Calculated properties

r²SCAN run on a-InGaO (In:Ga = 1:1), In atom (bonded to 6 O; to 5 O without the defect; 2.85 Å from the defect) at an O vacancy (charge +2; the missing O was bonded to 1 In and 2 Ga; nearest metals In at 2.2 Å, Ga at 2.4 Å, Ga at 2.8 Å, In at 2.9 Å and In at 3.4 Å) (remark: not checked against measurements; a learned potential made the glass; includes a lasting rearrangement of the glass; without the cell's charged background, about 0.2 eV higher per unit of positive charge; with the core hole its sign may differ) finished: initial-state contribution to the In 1s binding energy shift from the average over In atoms in the defect-free film = 0.19 eV, In 1s binding energy shift in the initial-state approximation, relative to the same atom without the defect = 0.21 eV
r2SCAN+rVV10 run on Ti at the coincidence interface of Cu(111) with two sheets of 2H-MoS2, one solute atom per 1.04 nm², matched at 19:12 surface cells, rotated by 6.6°, MoS2 strained by -0.2% and -0.2% (remark: not checked against measurements; an idealized interface, with no sites tried inside the MoS2; includes a transfer of charge that parted faces wouldn't have) finished: fracture-surface segregation energy of a solute from a substitutional site in bulk Cu to the MoS2 fracture surface, negative if bound = 2.40 eV
r2SCAN-D4/SMD//B3LYP-D4 with no outer waters run on aqueous conversion of [MoO(C3H2O4)(H2O)3] (distorted octahedral, singlet, ligand bound by 2 carboxyl O) to [MoO(C3H2O4)(H2O)2] (square pyramidal, singlet, ligand bound by 2 carboxyl O), balanced by liquid water; ligand, in any protonation state: malonate (remark: not checked against measurements) finished: ΔG° at 25 °C = 5.4 kJ/mol
harmonic transition-state theory on r2SCAN+rVV10//rev-vdW-DF2 run on the reaction Al(Me-amd)I2* → AlI2* + Me-amd* on Al/Cu-terminated θ-CuAl2(101), Me-amd: N,N'-dimethylacetamidinate (remark: the same calculation in rev-vdW-DF2 missed its lab check on barriers) finished: log₁₀ of the forward rate constant kf (s⁻¹) at 200 °C = 8.2, log₁₀ of the forward rate constant kf (s⁻¹) at 300 °C = 9.1, log₁₀ of the forward rate constant kf (s⁻¹) at 400 °C = 9.8, log10 of the reactive sticking coefficient at 300 °C = 0.0